Compound & Symmetry & System & Theory & Remark & Result \\
\hline
Σ59 (553)[1-10] symmetric tilt grain boundary in fcc Cu & - & cutoff 450 eV, 50-site bicrystal, shortest transverse dimension 2.5 Å, GBs spaced 12 Å, strained in tension along the normal at 0 K with transverse lattice vectors frozen & RPBE & not checked against measurements; usually a few % past an instability & ideal tensile strength (maximum normal stress) 9.5 GPa \\
amorphous GeS2 network & - & one CO molecule, at the bottleneck in one periodic cell, closest contact 2.91 Å between C of the gas and S of the glass, opening centred 2.52 Å from the nearest atom of the undisturbed structure & PBE0-D3(BJ) on r2SCAN+rVV10 geometries & not checked against measurements; a learned potential made the glass; one of the path's saddles is unconfirmed, so the barrier may be too low & bottleneck energy of the easiest permeation path through the glass, relative to the permeant in vacuum 0.30 eV; migration barrier from the lowest-energy site to the highest saddle point on the most favorable path through the glass 0.60 eV \\
amorphous Hf2Si2O5N2 network & - & reaction Si-O + HBr → Si-Br + H-O of one molecule with one Si-O bond, one bond chosen for a low TS, 1.61 Å long, coordination 3 O + 1 N at the attacked Si and 2 Si at the leaving O, angle at that O 176° & r2SCAN+rVV10 & barely checked against measurements; a learned potential made the glass; other bonds change too; probably about 0.2 eV too low, to judge by coupled cluster on molecules; the search is unsure in glasses with a metal; includes the molecule's move from another atom, where it may react more easily; the attacked bond doesn't fully break & activation energy Ea from the lowest-energy pre-reaction state at the bond 0.63 eV \\
polar orthorhombic (Pca21) ZrO2 with Ba on 3.12% of the cation sites and Nb on 6.25% of the cation sites & - & stress-free, one quasi-random Zr29Nb2BaO64 cell, uniform polarization reversal through the tetragonal structure & r2SCAN+rVV10 & - & volume per cation site (TS) 34.47 Å3; calculated energy gap (at the transition state) 3.59 eV \\
In-Ga-O in the amorphous phase (In:Ga at. ratio 3:1) & - & O atom (neighbours Ga at 1.87 Å (which has 5 O), Ga at 1.92 Å (4 O), In at 2.33 Å (6 O), In at 2.45 Å (6 O); 1.84 Å from the defect) at an O vacancy (charge +2; the missing O was bonded to 3 In and 1 Ga; nearest metals In at 2.1 Å, Ga at 2.4 Å, In at 2.5 Å, In at 2.7 Å and Ga at 3.3 Å) & LAK with a full core hole on r2SCAN geometries & such values missed their lab check; a learned potential made the glass & O K-edge XANES onset shift (same atom, with defect minus without) -0.15 eV; change in oxygen K-edge X-ray absorption centroid energy from that of the same atom without the defect -0.19 eV \\
amorphous indium gallium zinc oxide with an atomic ratio of In:Ga:Zn = 1:3:2 & - & Ga atom (neighbours O at 1.85, 1.87, 1.92 and 1.97 Å; H at 1.75 Å; nearest metal Zn at 2.86 Å; 1.75 Å from the defect) at interstitial H (charge -1; as H on metal; nearest metals Ga at 1.8 Å, Zn at 1.8 Å, Zn at 2.8 Å, In at 2.9 Å and Ga at 3.1 Å) & LAK ΔSCF on r2SCAN geometries & not checked against measurements; a learned potential made the glass; usually not the lowest form at this charge; without the cell's charged background, about 0.2 eV higher per unit of positive charge & Ga 2p core-level binding energy shift relative to the Ga average in the defect-free film -0.45 eV \\
MgO & - & N_O–B_Mg center, charge -1, spin 1/2, about Cs symmetry, nucleus: N with 1 B at 1.42 Å and 5 Mg at 2.09 to 2.21 Å, part of the defect, 1.42 Å from the atom with the most spin & hybrid DFT (HSE06) & this charge is never the stable one & nitrogen-14 hyperfine interaction tensor eigenvalue closest to zero 18.8 MHz; intermediate-magnitude principal value of the ¹⁴N hyperfine tensor 20.9 MHz; principal ¹⁴N hyperfine coupling constant of largest magnitude 29.4 MHz; core-polarization correction to the ¹⁴N Fermi-contact hyperfine coupling -1.64 MHz \\
bare amorphous Al2O3 & - & recoil ejection of O from the surface, kick along the outward normal to the O atom, which has 3 O-Al bonds to the surface and lies 0.71 Å below the highest atom, 1.11 nm² cell at 0 K, one trajectory after a recoil of 12.44 eV & r2SCAN molecular dynamics & a learned potential made the glass & restoring force on O at 50.77 fs 0.53 eV/Å; restoring force on O at 64.24 fs 0.25 eV/Å \\
Ru & P6_3/mmc & close-packed steps, alternately of type A and type B, between (0001) terraces, stepped (01-16) surface, unreconstructed, one-layer-high steps alternating between two types, terraces 7.0 Å wide, Ru coordinated 11-fold within 3.15 Å & DFT (PBEsol) & - & z − z_bulk (z along the outward normal of the vicinal surface) 0.04 Å; mean bond strain with respect to the bulk crystal -0.3 %; occupied d-band center relative to the Fermi level -3.12 eV \\
Ir & Fm-3m & self-supporting film (orientation (110), thickness 3.95 nm), decomposed using atomic-sphere projections, conduction along [1-10] at 300 K, film of 29 atomic planes & DFT (r2SCAN) & a lower magnetic state may have been missed & fraction of the ballistic conductance carried by layer 13 from the top 3.3 %; fraction of the ballistic conductance carried by layer 14 from the top 3.4 %; fraction of the ballistic conductance carried by layer 15 from the top 3.5 % \\
ligand exchange Sb(N(CH3)2)3(g) + SiH2Cl2(g) → Sb(N(CH3)2)2Cl(g) + SiH2ClN(CH3)2(g) & - & - & ωB97M-V//ωB97X-D3(BJ) & not checked against measurements & ΔH_rxn at 298 K -62.1 kJ/mol; reaction Gibbs free energy (T = 100 °C, p = 1 bar) -69.1 kJ/mol; reaction Gibbs free energy (T = 200 °C, p = 1 bar) -70.8 kJ/mol; reaction Gibbs free energy (T = 300 °C, p = 1 bar) -72.4 kJ/mol; reaction Gibbs free energy (T = 400 °C, p = 1 bar) -74.0 kJ/mol \\
cubic diamond (C) & - & Mg_C–Be_C center, charge 0, spin 1, about C3v symmetry, nucleus: Mg with 1 Be at 1.90 Å and 6 C at 2.00 to 2.18 Å, part of the defect, 2.0 Å from the atom with the most spin & hybrid DFT (HSE06) & the isotropic part lacks core polarization & ²⁵Mg A-tensor eigenvalue closest to zero 11.1 MHz; ²⁵Mg A-tensor eigenvalue ranked second by absolute value 11.1 MHz; largest-magnitude ²⁵Mg A-tensor eigenvalue 15.9 MHz \\
aminated monoclinic HfO2(001) bearing 3.8 μ-NH2 and 3.8 μ-OH per nm² & - & band of the antisymmetric N-H stretch of weakly hydrogen-bonded NH2 bonded to two Hf (2 modes per cell) at the reacting site after the step N-H* + HfCl4 → N-HfCl3* + HCl, lateral cell size 1.1 nm² & DFT (PBEsol) & the product may have lower forms & average bond length for the stretching mode 1.027 Å \\
Ge(111) surface with each topmost Ge atom bonded to one H atom & - & etch step (*Ge)GeH2Cl + HCl(g) → *GeH + GeH2Cl2(g) (HCl breaking the last Ge-Ge back bond), periodic slab with a lateral area of 1.25 nm² & r2SCAN+rVV10 & - & out-of-plane dipole change per cell at the transition state (relative to the surface before reaction, positive outwards) -0.22 e Å; Hirshfeld partial charge on the reacting chlorine in the transition state -0.32 e; Hirshfeld partial charge on the reacting hydrogen in the transition state -0.05 e; dipole moment change Δμz per cell (z pointing out of the surface, after minus before the step, any volatile product removed) 0.17 e Å \\
bare monoclinic ZrO2(001) substrate & - & ordered monolayer of the alcohol C4H10O (R-OH → RO* + H*, R = butyl, H* on a surface anion), 2.48 molecules/nm², 2 per cell & rev-vdW-DF2 & - & number of gauche dihedrals in the tail chains 0 per cell; number of adsorbate–surface bonds averaged over the molecules 2 per molecule; average distance from the adsorbate's O to the surface Zr atoms it is bonded to 2.17 Å \\
amorphous Al2O3 layer between (001)-oriented TaN electrodes with an additional 4.8 oxygen atoms per square nanometre & - & O atom (bonded to 3 Al at 1.77 to 2.11 Å; 2.1 Å from the defect's centre; 3.4 Å into the amorphous Al2O3 from the electrode's outer plane) at an O vacancy (2.0 Å into the amorphous Al2O3 from the electrode's outer plane) in a stack & LAK ΔSCF on r2SCAN geometries & atoms' shifts narrowly missed their lab check; one small model of the interface; the stack has a lower, rebuilt form; includes a wider rearrangement of the stack; the oxide's binding energies are probably too high & O 1s BE (vs. EF, calibrated to one measured line) 532.11 eV \\
Si on Ga's site with added H near the interface of Al2O3 on GaN(0001) & - & 0.9 Å into the GaN from its (0001) gallium-face interface with Al2O3 (interface 1) & hybrid DFT (HSE06) & one site in one model; shallow levels aren't counted; the passivant doesn't stay bonded at the defect & most stable defect charge state with the Fermi energy at the valence-band maximum of GaN 2 e; stable charge state for the Fermi level at the GaN conduction band minimum 0.00 e \\
SnF4(s) & I4/mmm & etch reaction SnF4(s) + 3 HI(g) → SnFI3(g) + 3 HF(g) & ωB97M-V//r2SCAN+rVV10 & only r2SCAN+rVV10 has a lab check's verdict & total reaction energy per atom removed -0.04 eV \\
Al2SbAs & P-4m2 & H on As's site, an ordered alloy & r2SCAN+rVV10 & a lower state may be missing & number of unpaired electrons (q = +2) 0.0 \\
amorphous indium gallium zinc oxide with an atomic ratio of In:Ga:Zn = 4:1:1 & - & O atom (bonded to 3 In at 2.03 to 2.13 Å) (the lower in coupling of 2 such), defect-free quenched configuration #7 & LAK on r2SCAN geometries & such values missed their lab check; a learned potential made the glass & C_Q(¹⁷O) 4.84 MHz \\
cell of 16 SrO formula units in the NaCl structure with 8 Ba substituting for Sr & - & single SQS, zero stress, space group P1 & DFT (PBEsol) & not checked against measurements & frequency of the lowest optical mode at Γ in the 32-atom cell without LO-TO splitting 60 cm^-1; frequency of the hardest optical Γ mode in the 32-atom cell with no LO-TO correction 404 cm^-1 \\
hydroxylated hexagonal La2O3(0001), with 10.0 OH per nm² & - & surface O atom (bonded to 5 La; 3.3 Å below the adsorbate-free surface's top heavy atom) beside the adsorbed product of the step O-H* + AlMe3 → O-AlMe2* + CH4, coverage 0.83 per nm² & r2SCAN ΔSCF on r2SCAN+rVV10 geometries & its lab check passed, but had no case like this; one of several forms of this termination; the surface is metastable, as it has a lower form; the substrate's O line converged slowly; the product may have lower forms & initial-state O 1s chemical shift referenced to the substrate signal -0.31 eV \\
amorphous indium gallium zinc oxide with an atomic ratio of In:Ga:Zn = 10:1:1 & - & In atom (neighbours O at 2.05, 2.06, 2.11, 2.15 and 2.30 Å; nearest metal In at 3.30 Å; 3.4 Å from the defect) at interstitial H (charge +1; as a hydroxyl; nearest metals Ga at 2.4 Å, In at 2.6 Å, In at 2.8 Å, In at 2.9 Å and Zn at 3.2 Å) & DFT (r2SCAN) & not checked against measurements; a learned potential made the glass; includes a lasting rearrangement of the glass; without the cell's charged background, about 0.2 eV higher per unit of positive charge; with the core hole its sign may differ & ΔEB(In 1s, initial state) with respect to the pristine-film In average -0.20 eV; initial-state contribution to the In 1s binding energy shift, referenced to the same atom with no defect present -0.36 eV \\
reaction Zr(MeCp)* → Zr(cyclo[C(CH3)CHCCHCH])* + H* on Al-terminated D023-ZrAl3(110) & - & - & optB88-vdW//rev-vdW-DF2 & the same calculation in rev-vdW-DF2 missed its lab check & activation energy from the adsorbed reactant 1.86 eV \\